First-principles data

| Formula | Symmetry | System | Theory | Result |
|---|---|---|---|---|
| (11-1)-oriented AgSCN surface | C2/c, #15 | S-terminated, with AgC beneath, from the bulk band edges | DFT-r2SCAN | ionization energy 5.75 eV |
| (010)-oriented Mn<sub>2</sub>HfWO<sub>8</sub> surface | Cmmm, #65 | terminated by 2 O, with Mn<sub>2</sub>HfWO<sub>4</sub> beneath | r2SCAN+U | moment within spheres of topmost atoms (Mn) 3.33 μB |
| Bi<sub>3</sub>SCl<sub>7</sub> | P3m1, #156 | - | r2SCAN+rVV10 | volume 29.9 Å³/atom |
| Sc<sub>4</sub>Pd<sub>3</sub>Zn | P4/mmm, #123 | - | DFT-r2SCAN | volume 18.0 Å³/atom |